Simulation summary

Calculations on the aqueous cleavage of the Si-N bond of Si(OH)3-NHSiF3 (a cluster model of silicon nitride) by HF with H3O⁺ (3 further explicit waters, etchant at 1 mol/L, its parts already together, associative path) with ωB97M-V/SMD//B3LYP-D4 (remark: this method missed its lab check) yield an electronic energy of the reactant complex relative to the isolated reactants of -43.7 kJ/mol, an electronic energy ΔE of transition state 1 (hydrogen transfer and Si–F bond formation) referenced to the free reactants of -23.0 kJ/mol, a relative electronic energy of the first intermediate (adduct, separated reactants = 0) of -52.2 kJ/mol, an electronic energy ΔE of the second TS (transfer of H) measured from the separated reactants of -47.8 kJ/mol, a relative electronic energy of the second intermediate (adduct, separated reactants set to zero) of -78.2 kJ/mol and an electronic energy change from the separated reactants to transition state 3 (hydrogen transfer) of -32.2 kJ/mol.
With detailed balance with unit sticking on rev-vdW-DF2, we obtain for AlH2I adsorbed on the Al/Co-terminated CoAl(110) surface (remark: this method missed its lab check on binding energies; some starts fell apart, so it may be short-lived) a lg(k_des/s⁻¹) at T = 200 °C of -21.6, a lg(k_des/s⁻¹) at T = 300 °C of -15.0 and a lg(k_des/s⁻¹) at T = 400 °C of -10.4.
With r²SCAN+rVV10, we obtain for P42/nmc-phase ZrO2 whose cation sites are 6.25% Mg and whose O sites are 3.12% vacant, the vacancies compensating the dopant (clamped to the polar phase's (001) plane at +2% biaxial strain, in its own lowest orientation, one quasi-random Zr30Mg2O62 cell) (remark: the tetragonal cell is distorted, and is tetragonal only on average) a density (ρ) of 5.644 g/cm3.
With LDA, we obtain for polar orthorhombic (Pca21) ZrO2 with Ti on 3.12% of the cation sites (stress-free, one quasi-random Zr31TiO64 cell, uniform polarization reversal with the polar and spacer layers swapping roles) (remark: not checked against measurements) a ΔE between final and initial polarization states, E_final − E_initial, with dopants kept on their original sites of 0.0 meV per formula unit and a half of the polarisation reversal 2P_s along the c-axis of 56.6 μC/cm².
With HISS, we obtain for Nb(Ga) in wurtzite GaN (space group #186) (net spin 1 μB at charge +1 and 2 μB at charge 0) (remark: this method missed its lab check) a (+1/0) thermodynamic transition level above the valence band edge of 3.29 eV and a (+1/0) thermodynamic transition level below the conduction band edge of 0.77 eV.
With r²SCAN, we obtain for an O atom (bonded to 2 In and 1 Ga; 3.24 Å from the defect) at an O vacancy (charge 0; the missing O was bonded to 1 In, 1 Ga and 1 Zn; nearest metals Ga at 1.4 Å, In at 1.8 Å, Zn at 2.0 Å, In at 3.6 Å and In at 3.8 Å) in amorphous In-Ga-Zn-O (In:Ga:Zn = 2:1:1) (remark: such values missed their lab check; a learned potential made the glass) a NQCC C_Q for ¹⁷O of 4.91 MHz and a quadrupolar asymmetry parameter ηQ of 0.43.
With HSE06 (partly with r²SCAN force constants) + T-matrix and Boltzmann transport, we obtain for Al(C) in 3C-SiC (space group #216) (charge +3, 2 unpaired electrons, Al relaxed off the site, like an interstitial beside a vacancy, no free-carrier scattering) (remark: the same calculation in r2SCAN missed its lab check on dopants that give free carriers; the defect's scattering is probably a little low; leaves out scattering by the defect's spin or reorientation; may not be converged in the phonon mesh; from a small supercell, whose images affect the defect strongly) a lattice thermal conductivity at 300 K for a defect concentration of 1 × 10¹⁷ cm⁻³ of 537 W/mK, a κ_lat(300 K) at a defect concentration of 1×10¹⁸ cm⁻³ of 505 W/mK, a κL at 300 K with 1 × 10¹⁹ defects/cm³ of 369 W/mK and a lattice contribution to the thermal conductivity at 300 K with 1 × 10²⁰ defects per cm³ of 177 W/mK.
Calculations on the metathesis reaction BBr3 + BH3 → BHBr2 + BH2Br in the gas phase with CCSD(T)//ωB97X-D3(BJ) (remark: not checked against measurements) yield an enthalpy change from reactants to products at 298 K of -27.3 kJ/mol.
Calculations on an O atom (bonded to 2 In and 1 Ga; 2.50 Å from the defect) at interstitial H (charge +1; as a hydroxyl; nearest metals In at 2.6 Å, Zn at 2.7 Å, In at 2.8 Å, Ga at 3.0 Å and In at 3.1 Å) in a-InGaZnO4 at a low density of 5.53 g/cm³ with r²SCAN (remark: such values missed their lab check; a learned potential made the glass) yield a NQCC C_Q for ¹⁷O of 5.30 MHz and a quadrupolar asymmetry parameter ηQ of 0.60.
With HSE06-D3(BJ)//r²SCAN+rVV10, we obtain for the reaction Cl* + H* → HCl(g) (recombinative desorption) at two bonded surface atoms (Si-Cl and Ge-H) on otherwise H-covered Si(110) (1.25 nm² cell) (remark: not checked against measurements) a reaction energy including product desorption of 2.66 eV, an energy of reaction to the adsorbed products (desorption not included) of 2.33 eV and a desorption energy of the gaseous product of 0.33 eV.
Calculations on the gas-phase dipolar dissociation e⁻ + TiF3(NH3) → TiF3⁻ + NH3⁺ + e⁻ with B2GP-PLYP-D3(BJ)//ωB97X-D3(BJ) (remark: not checked against measurements) yield a thermochemical threshold at 0 K of 10.17 eV.
Calculations on O atom loss from gas-phase Nb(O)H2⁻ to give NbH2⁻ with ωB97M-V//ωB97X-D3(BJ) (remark: not checked against measurements) yield a 0 K dissociation energy of 8.23 eV.
With HSE06, we obtain for a nearest-neighbor Va(O)–B(Mg) pair in B1 MgO (in its lowest form at each charge) (remark: the supercell may bias an open shell's anisotropy; not checked against measurements) an ε(+3/+2) − E_VBM at ΔV/V = -1.5% (hydrostatic) of 2.691 eV, an ε(+3/+2) − E_VBM at ΔV/V = +1.5% (hydrostatic) of 2.820 eV, a thermodynamic transition level +3/+2 above the valence band edge for -2% biaxial strain on (001), in the most stable defect orientation of 2.623 eV, a thermodynamic transition level +3/+2 above the valence band edge for +2% biaxial strain on (001), in the most stable defect orientation of 2.907 eV, an ε(+3/+2) − E_VBM for the lowest-energy orientation under [110] uniaxial stress at -1% strain of 2.703 eV and an ε(+3/+2) − E_VBM for the lowest-energy orientation under [110] uniaxial stress at +1% strain of 2.754 eV.
With PBEsol, we obtain for Mo segregated to the Σ11 (113)[1-10] symmetric tilt GB in face-centred cubic Cu (substituting for Cu, 3.14 solute atoms per nm²) (remark: the functionals differ on the solute's moment) a magnetic moment at the Mo solute site of 0.00 μB.
Calculations on layered hexagonal phase of AlN with an indium cation fraction of 16.7%, constrained to stay flat (clamped to the wurtzite phase's (0001) plane at 0% biaxial strain, one quasi-random Al40In8N48 cell) with PBEsol (remark: not checked against measurements) yield a lattice constant a of 3.179 angstrom and a lattice constant c of 4.658 angstrom.
Calculations on the reaction Hf* + 4 Hacac(g) → Hf vacancy holding 4 H + Hf(acac)4(g) at a top Hf atom (originally bonded to 5 O) on clean amorphous HfO2 surface (1.19 nm² cell) with HSE06-D3(BJ)//r²SCAN+rVV10 (remark: r2SCAN+rVV10 missed its lab check on which materials etch; one patch of a glass that a learned potential made) yield a net reaction energy per atom removed of -3.55 eV.
With transition-state theory on ωB97M-V//r²SCAN+rVV10, we obtain for the reaction O-H* + O-Si(SiCl3)Cl2* → (O)2Si(SiCl3)Cl* + HCl (later ligand exchange; following O-H* + Si2Cl6 → O-Si(SiCl3)Cl2* + HCl; the grafted Si is bonded to one O of the surface; SiCl3 = trichlorosilyl) on amorphous SiO2 with 4.1 OH/nm² (1.45 nm² cell) (remark: r2SCAN+rVV10 missed its lab check on barriers; may be largely strain; one patch of a glass that a learned potential made) a lg(k/s⁻¹) at 100 °C of -10.5, a lg(k/s⁻¹) at 200 °C of -5.8, a lg(k/s⁻¹) at 300 °C of -2.7 and a lg(k/s⁻¹) at 400 °C of -0.6.
With optB88-vdW//rev-vdW-DF2, we obtain for TiI4(ads) → TiI3(ads) + I(ads) on Al-terminated Al3Ti(110) (remark: the same calculation in rev-vdW-DF2 missed its lab check) an ETS − EIS, with the adsorbed reactant as initial state of 0.08 eV and an ETS relative to the gas-phase reactant of -2.33 eV.
Calculations on an O atom (bonded to 1 In, 1 Ga and 2 Zn; 2.68 Å from the defect) at an O vacancy (charge +2; the missing O was bonded to 1 In, 1 Ga and 1 Zn; nearest metals Zn at 2.1 Å, Ga at 2.7 Å, In at 2.9 Å, Zn at 3.4 Å and Ga at 3.5 Å) in amorphous In-Ga-Zn-O (In:Ga:Zn = 1:2:1) with LAK on r²SCAN geometries (remark: such values missed their lab check; a learned potential made the glass; includes a lasting rearrangement of the glass; the sign means little, as η is near 1) yield a NQCC C_Q for ¹⁷O of -2.16 MHz.
With r²SCAN-D4/SMD//B3LYP-D4, we obtain for the aqueous oxidation of the Ge-H bond of Ge(SiH3)2F-H (a cluster model of SiGe) by H2O2 (3 further explicit waters, etchant at 1 mol/L, an alternative to the lowest path found, one-step oxidation) (remark: this method missed its lab check; ωB97M-V's barriers for Ge and SiGe are far above those from measured etch rates) a Gibbs free energy barrier at 25 °C (largest rise from the reactants or any preceding minimum) of 85.4 kJ/mol.
With PBEsol, we obtain for the band of the C-H stretch of CH3 bonded to N (the 3rd highest in wavenumber of 3 such; 2 modes per cell) at the reacting site after the step N-H* + Hf(NEtMe)4 → N-Hf(NEtMe)3* + HNEtMe on NH2/H-terminated AlN(10-10) (one NH2 on each surface Al, one H on each surface N) (0.9 nm² cell) (remark: the product may have lower forms) a d_avg of the bonds involved in the stretching mode of 1.117 angstrom.
Calculations on monoclinic HfO2, space group P21/c, anion-doped with nitrogen (3.12% of anion sites) and containing 1.56% compensating oxygen vacancies (clamped to the polar phase's (001) plane at +2% biaxial strain, in its own lowest orientation, Hf32O61N2 cell) with r²SCAN+rVV10 yield a cell volume normalized per cation site of 34.45 Å3 and a mean in-plane stress (tensile positive) of -0.2 GPa.
With r²SCAN+rVV10, we obtain for the etch step *Ga + *AsH2 + HF(g) → *Ga-F + AsH3(g) (HF turning AsH2 into AsH3; once the site has reacted with 1 HF) on GaAs(110), with one OH on each top Ga and one H on each top As (1.35 nm² cell) (remark: not checked against measurements; a higher saddle may lie on the way; a lower path may exist; a surface atom is also pulled from its site; the saddle covers only a later part of the step; the surface is metastable, as it has a lower form) an intrinsic barrier from the adsorbed state of 1.18 eV and a ΔETS (relative to the separated reactants) of 0.24 eV.
Calculations on the gas-phase reaction TiH(OMe)3 → Ti(OMe)2 + MeOH with PBE0-D3(BJ) (remark: not checked against measurements; the saddle lies below the separated products; the products need a change of spin) yield a one-step activation enthalpy at 298 K of 233.8 kJ/mol and a ΔS^‡ for one step at 298 K, 1 bar of 17 J/(mol K).
With r²SCAN-D4//ωB97X-D3(BJ), we obtain for the gas-phase DI channel e⁻ + CrO2Cl2 → 2e⁻ + CrOCl2⁺ + O (remark: not checked against measurements; the double hybrid and the other functionals disagree) a thermochemical threshold at 0 K of 14.72 eV.
Calculations on the protolytic elimination of H2 from SiHCl3 + HCl to form SiCl4 in the gas phase with transition-state theory with Eckart tunneling on r²SCAN-D4//ωB97X-D3(BJ) (remark: the same calculation in ωB97M-V missed its lab check on rates) yield a log10(k∞/cm³ molecule⁻¹ s⁻¹) at 100 °C of -34.8, a log10(k∞/cm³ molecule⁻¹ s⁻¹) at 200 °C of -30.2, a log10(k∞/cm³ molecule⁻¹ s⁻¹) at 300 °C of -27.2 and a log10(k∞/cm³ molecule⁻¹ s⁻¹) at 400 °C of -25.0.
With r²SCAN-D4//ωB97X-D3(BJ), we obtain for gaseous Ir(PH3)⁺ (triplet, cation of: (phosphine)iridium) (remark: the singlet is spin-contaminated, so the true gap is probably about twice this) an electronic energy of the singlet state with respect to the triplet state of 0.24 eV.
With r²SCAN+rVV10, we obtain for adsorbed SF6 on rutile TiO2(110) after chlorination to 2.6 terminal plus 2.6 bridging Cl per nm² (coverage 0.87 per nm², intact) a net Bader charge of the adsorbate of -0.03 e and a change in vacuum level on adsorption of -0.30 eV.
Calculations on the Σ3 (112) symmetric tilt grain boundary about the [1-10] axis in CsCl-type NiAl, with Mn substituting for Ni (2.49 solute atoms per nm²) with PBEsol yield a magnetic moment at the Mn solute site of 2.32 μB.
Calculations on the gas-phase reaction CoCp(CO)(N2) → CoCp(CO) + N2 with a collision-limit estimate on ωB97M(2)//PBE0-D3(BJ) (remark: not checked against measurements; far from the other functionals; a ground state's spin is unsure) yield a log₁₀ of the upper-bound high-pressure-limit rate coefficient in s⁻¹ at 200 °C of -0.5, a log₁₀ of the upper-bound high-pressure-limit rate coefficient in s⁻¹ at 300 °C of 2.8 and a log₁₀ of the upper-bound high-pressure-limit rate coefficient in s⁻¹ at 400 °C of 5.0.
Calculations on Ti3SiC2 (space group #194) (averaged over orientations, single crystal with fully diffuse surfaces) with r²SCAN + a Boltzmann size-effect model (remark: not checked against measurements; its bulk resistivity comes from a calculation that missed its lab check) yield a line resistivity at 295 K (5 nm CD, aspect ratio 1) of 50.6 uOhm cm, a line resistivity at 295 K (10 nm CD, aspect ratio 1) of 34.7 uOhm cm, a line resistivity at 295 K (20 nm CD, aspect ratio 1) of 26.7 uOhm cm and a line resistivity at 295 K (50 nm CD, aspect ratio 1) of 22.1 uOhm cm.
Calculations on BC adsorption on Si-terminated MnP-type RhSi(011), axes ordered b < a < c with rev-vdW-DF2 (remark: this method missed its lab check) yield a formation energy taking BH3(g), CH4(g) and H2(g) as reference states of 1.94 eV.